DFT results

- adsorbate-free Ir (111) facet, surface Ir atom (bonded to 9 Ir, and to Si of the adsorbate; 0.1 Å above the adsorbate-free surface's top heavy atom) beside intact adsorbed SiH3, coverage 0.98 per nm²: r2SCAN ΔSCF on r2SCAN+rVV10 geometries (remark: its lab check passed, but had no case like this; at best metastable, as a reacted form is lower) Ir 4f7/2 BE (vs. E$_{F}$, one-point calibration to experiment) 60.41 eV, binding energy offset of the iridium 4f7/2 photoemission peak from the substrate's own peak -0.40 eV, Ir 4f7/2 CLS in the initial-state approximation, relative to the substrate peak -0.58 eV, relaxation contribution to the Ir 4f7/2 chemical shift with respect to the substrate peak 0.18 eV